{"compound": "NbMnGa", "space_group": "P-62m, no. 189", "method": "r2SCAN", "crystallographic density D_x [g/cc]": 7.69, "atomization energy per atom [eV/atom]": 4.49, "electronic density of states at the Fermi level N(E_F) [per eV per atom]": 0.35}
{"compound": "CeCo2Al9", "space_group": "P6/mmm, no. 191", "method": "r2SCAN", "crystallographic density D_x [g/cc]": 4.08, "atomization energy per atom [eV/atom]": 4.20, "electronic density of states at the Fermi level N(E_F) [per eV per atom]": 0.41}
{"compound": "CrOF", "space_group": "I41md, no. 109", "method": "r2SCAN+rVV10", "crystallographic density D_x [g/cc]": 3.96, "decomposition energy (negative if stable) [meV/atom]": 217, "atomization energy per atom [eV/atom]": 5.05}
{"compound": "Co2ClF5", "space_group": "C2, no. 5", "method": "r2SCAN+U", "crystallographic density D_x [g/cc]": 3.77, "decomposition energy (negative if stable) [meV/atom]": 119}